Calculated properties

[r2SCAN + SOC] CuAuSn [I4/mmm] (remark: not checked against measurements): aa component of the squared intraband plasma frequency, (ħω_p,aa)² = 60.8 eV², ħ²ω_p² (Drude, E ∥ c) = 30.6 eV²
[ωB97M-V//ωB97X-D3(BJ)] protolytic elimination of HF from MoF6 + HI to form MoF5I in the gas phase: Eckart tunnelling factor κ at 100 °C for the highest TS = 1.6, Eckart tunnelling factor κ at 200 °C for the highest TS = 1.4, Eckart tunnelling factor κ at 300 °C for the highest TS = 1.2, Eckart tunnelling factor κ at 400 °C for the highest TS = 1.2
[HSE06 on r2SCAN+rVV10 geometries] polar orthorhombic (Pca21) ZrO2 with Y on 6.25% of the cation sites and compensating vacancies on 1.56% of the O sites, (001) film at -1% biaxial strain, one quasi-random Zr30Y2O63 cell, uniform polarization reversal with the polar and spacer layers swapping roles: computed VBM–CBM gap (at the transition state) = 5.11 eV
[DD-PBE0 on HSE06 geometries] wurtzite GaN [P63mc], Ni on Ga's site, charge -1, spin 1, about C1 symmetry, nucleus: Ni with 4 N at 2.01 to 2.03 Å, part of the defect and with the most spin: net spin within the atom's Voronoi cell = 1.679 electrons